r2SCAN+U+rVV10 run on Sn2VO6 (Pnnm) (remark: the magnetic order is undecided) finished: maximum atomic magnetic moment μ_max = 0.83 μ_B, volume magnetization μ0M = 0.12 T, energy gain of the FM state over the most stable alternative spin configuration = 0.0 meV per magnetic atom
r2SCAN run on Zr3Cu5 (P21) finished: cell volume per atom = 16 Å3/atom
r2SCAN run on Ni₄CoLa (Cmmm), (131)-oriented surface finished: E_surf = 1.8 J/m^2
r2SCAN run on W2PoO8 (Fd-3m), (100) surface finished: E_vac − E_VBM = 7.9 eV
HSE06+D3 run on CrMgC₂O₆ (C2/m) finished: cell volume per atom = 11 Å3/atom
HSE06 run on NaCaSb (Pnma) finished: calculated VBM–CBM gap = 1.8 eV
an independent-particle absorption spectrum (r2SCAN, shifted to HSE06's gap) run on ZrIBr (P31m), gap: HSE06, wavelength: 589, thickness: 500 finished: calculated blueshift of the optical absorption onset from the electronic band gap = 0.14 eV, optical constant n at 589 nm = 3.35, birefringence Δn at 589 nm = 1.740
r2SCAN run on RuSnBaO₅ (R3̄m) finished: density ρ = 7.11 g/cc, energy relative to competing phases = 54 meV per atom, cohesive energy = 5.16 eV/atom, Fermi-level density of states = 0.07 per eV per atom
PET-OMat, harmonic, on a structure that the potential relaxed and DFT didn't run on AgBiRuO4 (Pnma) finished: wavenumber of the lowest-lying q = 0 optical phonon computed with an ML potential (negative for an unstable mode) = 30 cm⁻¹, ω_max(Γ) (MLIP, no LO-TO splitting) = 558 cm⁻¹, phonon ω_min over cell-doubling q (ML potential, < 0 if imaginary) = 25 cm⁻¹, frequency of the most unstable phonon mode with a machine-learned interatomic potential (negative, or 0 if all modes are stable) = 0 cm⁻¹, maximum phonon frequency (machine-learning potential) = 558 cm⁻¹, first moment of the normalised phonon DOS from a machine-learned potential = 260 cm⁻¹
r2SCAN+rVV10 run on SnZrS₄ (Imma) finished: calculated VBM–CBM gap = 0.7 eV
HSE06 run on Ba₂HF₃ (Pn3̄m) finished: calculated minimum direct band gap = 4.41 eV
r2SCAN run on BaZrWN4 (C2/m) finished: magnetic moment per atom = 0.0 Bohr magnetons per atom